Computed values

## 4-atom Cu cluster on Ru(0001), with a full layer of H in fcc hollows, non-reacted adsorption configuration
r²SCAN+rVV10 results
remark: this method missed its lab check; rests on an intact structure that is metastable against reacting with the surface
energy of the heaped or upright form less the flat-lying form: -0.04 eV